Calculated properties

[SevenNet-l3i5+D3(BJ) (machine-learned potential)] In2N4ScY in No. 12, Lu-for-Sc substitution (Lu_Sc), on 1 of 4 sublattice sites: substitutional energy = -0.2 eV
[DFT-r2SCAN] Hf5Te4 in No. 87, In-for-Hf substitution (In_Hf) (13-fold site), on 1 of 15 sublattice sites: cell length c = 3.838 Å, ⟨d_NN⟩ (dopant site, 13-fold coordination) = 3.282 Å, volume change per atom = 1.265 %
[DFT-r2SCAN] C4Nb2TaV in No. 123: lattice constant a = 4.413 Å, cell length c = 4.411 Å
[DFT-PBEsol] ordered Cd0.5Hg0.5S in No. 33, Se-for-S substitution (Se_S) (site 2 of 2), on 1 of 16 sublattice sites: substitutional energy = 0.1 eV
[DFT-HSE06] Ag4CdGe2S7 in No. 9, Sn-for-S substitution (Sn_S) (site 7 of 7), on 1 of 14 sublattice sites: substitutional energy = 2.2 eV
[r²SCAN+D3(BJ)-ATM] CdIn4SSb4(11-20) in No. 160, film thickness 9.1 Å: computed lowest direct band-gap energy E_dir = 1.230 eV
[vdW-DF2] Mg12PtIn3 in P4/mmm: mean density of states in a window of roughly ±0.4 eV centred on E_F = 0.419 states/eV per atom
[mTASK] Zr2AuAg in I4/mmm, (100) surface, 8.5 Å film: computed band gap E_g = 0.0 eV
[rev-vdW-DF2] ordered TaW0.8Mo0.2 in No. 123 (remark: doubtful: it includes the strain energy of another functional's geometry): formation energy from the elements = -0.1 eV per atom
[r²SCAN+SOC] N4TaW3 in No. 187: mean density of states in a window of roughly ±0.2 eV centred on E_F = 0.442 states/eV per atom
[DFT-r2SCAN] Ir3Ti in No. 194: mean density of states in a window of roughly ±0.2 eV centred on E_F = 0.748 states/eV per atom
[rev-vdW-DF2] CN2Nb2Ti(110) in No. 139, film thickness 8.7 Å: electron work function = 3.5 eV
[DFT-r2SCAN] Al2O8SnW in No. 8: computed largest energy gap near the Fermi level = 2.386 eV, computed energy separation between the highest filled and lowest empty states = 2.386 eV
[DFT-PBEsol] CScSnZr in No. 164, neutral vacancy on the C sublattice (V_C) (next to 6 Zr), 32-atom simulation cell: mean density of states in a window of roughly ±0.4 eV centred on E_F = 0.469 states/eV per atom
[r²SCAN+rVV10] As3GaIn7P5 in No. 156, neutral vacancy on the P sublattice (V_P) (site 2 of 5), 48 atoms per supercell, pure elements as reference: defect formation enthalpy ΔH_f = 2.9 eV
[DFT-r2SCAN] V3Te2 in I4/mmm, P substituting for Te, 1 in 10: mean density of states in a window of roughly ±0.4 eV centred on E_F = 0.710 states/eV per atom
[HISS] HfZrCuSi4 in Cmcm, (001) surface, 5.5 Å film: computed band gap E_g = 0.0 eV
[DFT-PBEsol] Ga4GeSr2Zn3 in No. 115, neutral antisite Ge on the Zn sublattice (Ge_Zn) (5-fold site), 30-atom simulation cell: mean density of states in a window of roughly ±0.4 eV centred on E_F = 0.306 states/eV per atom
[DFT-r2SCAN] LiSe2V(11-20) in No. 160, film thickness 6.7 Å: ionization energy = 5.1 eV
[GAM] MgS4TeZn4 in No. 160: computed largest energy gap near the Fermi level = 0.722 eV, computed energy separation between the highest filled and lowest empty states = 0.722 eV
[PET-MAD-S 1.6 (machine-learned potential)] SrRh2Sn2 in Cmme, In substituting for Sn (5-fold site), 1 in 12: substitutional energy = 0.5 eV
[r²SCAN+rVV10] rhombohedral Bi2Se3, Zn-for-Bi substitution (Zn_Bi), on 1 of 14 sublattice sites: computed largest energy gap near the Fermi level = 0.844 eV, computed energy separation between the highest filled and lowest empty states = 0.000 eV; vs measured: undoped Bi2Se3 (rhombohedral, R-3m): band gap = 0.3 eV (single crystal)
[DFT-PBEsol] Ba2GaInO5 in No. 46 (remark: doubtful): hole eff. mass (directional harmonic avg.) = 0.703 m₀
[DFT-r2SCAN] ordered InP0.625Sb0.375 in No. 6, Te-for-Sb substitution (Te_Sb) (site 1 of 3), on 1 of 6 sublattice sites: lattice constant a = 8.744 Å, lattice parameter b = 4.368 Å, cell length c = 12.32 Å, ⟨d_NN⟩ (dopant site, 4-fold coordination) = 2.884 Å, volume change per atom = 1.008 %
[DFT-HSE06] AcBr2I(010) in No. 63, film thickness 12.2 Å: E_vac − E_CBM = 3.2 eV
[DFT-PBEsol] Ba2LiAgHfS5 in P-1: cell volume per atom = 23 Å³/atom
[DD-r²SCANH] O2Si in No. 19, Li-for-Si substitution (Li_Si) (site 1 of 2), on 1 of 8 sublattice sites (remark: doubtful): computed largest energy gap near the Fermi level = 4.181 eV; vs measured: undoped O2Si (amorphous, fused silica): band gap = 8.9 eV
[DFT-PBEsol] BaO6Ru2 in No. 55: mean density of states in a window of roughly ±0.4 eV centred on E_F = 0.659 states/eV per atom
[DFT-r2SCAN] Pt6TaV in No. 123: maximum site-projected spin moment = 2.074 μB
[DFT-r2SCAN] ordered Cd0.875Zn0.125Te in No. 156: computed largest energy gap near the Fermi level = 1.174 eV, computed energy separation between the highest filled and lowest empty states = 1.174 eV
[r²SCAN+D3(BJ)] CaO4S in No. 88, Sr-for-Ca substitution (Sr_Ca), on 1 of 8 sublattice sites: substitutional energy = -0.1 eV
[r²SCAN+D3(BJ)] Pd6CuAl2 in Fmmm, (001) surface, 18.2 Å film: mean density of states in a window of roughly ±0.2 eV centred on E_F = 0.280 states/eV per atom